First-principles data

r²SCAN gives Ag2In2GaSn3 in C222 (-1% biaxial strain in the (100) plane) (remark: doubtful: the k-mesh, or the interpolation on it, may be too coarse) an E_strain of 0.632 meV atom⁻¹ and an average in-plane stress (tensile positive) of -0.307 GPa.

PET-OMAD-S (machine-learned potential) gives La5ZnPb3 in P63/mcm, no. 193 (biaxial ε_∥ = +0.8%, (0001) plane) an E_strain of 1.118 meV atom⁻¹ and an average in-plane stress (tensile positive) of 0.728 GPa.

MACE-MPA-0 (machine-learned potential) gives CsGeO6Cl in P312, no. 149 (uniaxial strain ∥ [11-20]: -1.6%) an E_strain of -2.894 meV atom⁻¹ and a uniaxial stress (+ tensile, − compressive) of 0.493 GPa.

r²SCAN gives Cd5SSeTe3 in R3m, no. 160 (biaxial ε_∥ = +1.5%, (0001) plane) an E_strain of 2.990 meV atom⁻¹ and an average in-plane stress (tensile positive) of 1.121 GPa.

PBEsol gives CsRb2CdF5 in Immm, no. 71 (biaxial ε_∥ = -1.5%, (100) plane) an E_strain of 2.824 meV atom⁻¹ and an average in-plane stress (tensile positive) of -1.219 GPa.

r²SCAN gives ZrNbFe2P2 in Pmn21 (+3% shear strain between [001] and [010]) an E_strain of 5.631 meV atom⁻¹ and a shearing stress of 4.524 GPa.

CHGNet 0.3.0 (machine-learned potential) gives Zr3Nb3Ir2 in Pmm2, no. 25 (shear strain of +3.38% between the [100] and [001] directions) an E_strain of 2.247 meV atom⁻¹ and a shearing stress of 1.140 GPa.

MACE-MPA-0 (machine-learned potential) predicts that Y6WS12 in R-3, no. 148 (biaxial ε_∥ = -1.6%, (0001) plane) has an E_strain of 3.909 meV atom⁻¹ and an average in-plane stress (tensile positive) of -1.689 GPa.

PBEsol+D3(BJ) gives In2Al2PAs3 in Cmm2, no. 35 (biaxial ε_∥ = +1.5%, (001) plane) an E_strain of 2.918 meV atom⁻¹ and an average in-plane stress (tensile positive) of 1.344 GPa.

r²SCAN predicts that 6H-zinc sulphide (biaxial ε_∥ = +2%, (10-10) plane) has an E_strain of 6.542 meV atom⁻¹ and an average in-plane stress (tensile positive) of 2.786 GPa.

CHGNet 0.3.0 (machine-learned potential) predicts that HfPdSb in P-62m, no. 189 (+1% biaxial strain in (0001), no Poisson relaxation) has an E_strain of 2.934 meV atom⁻¹ and an average in-plane stress (tensile positive) of 2.343 GPa.

MACE-MPA-0 (machine-learned potential) predicts that La5Nb2O12 in C2/m (+0.75% uniaxial strain along [100]) has an E_strain of 0.397 meV atom⁻¹ and a uniaxial stress (+ tensile, − compressive) of 1.095 GPa.

MEAM (force field) gives PtCu3 in Pmm2, no. 25 (uniaxial strain ∥ [010]: -3%) (remark: doubtful: it relaxed to a cell whose proportions differ from the given one's by over 8%) an E_strain of 6.278 meV atom⁻¹ and a uniaxial stress (+ tensile, − compressive) of -5.204 GPa.

CHGNet 0.3.0 (machine-learned potential) gives Zn5SeTe4 in Cm, no. 8 (uniaxial strain ∥ [001]: +2%) an E_strain of 1.110 meV atom⁻¹ and a uniaxial stress (+ tensile, − compressive) of 0.633 GPa.

r2SCAN+D3(BJ) gives SnPt2Se6 in C2/m, no. 12 (uniaxial [010] strain of +1%, laterally clamped) an E_strain of 1.018 meV atom⁻¹ and a uniaxial stress (+ tensile, − compressive) of 1.432 GPa.

PET-MAD-S 1.6 (machine-learned potential) predicts that TiRh2Al5 in Cm, no. 8 (uniaxial strain ∥ [001]: -1.6%) (remark: doubtful: it relaxed to a cell whose proportions differ from the given one's by over 8%) has an E_strain of 1.400 meV atom⁻¹ and a uniaxial stress (+ tensile, − compressive) of -2.671 GPa.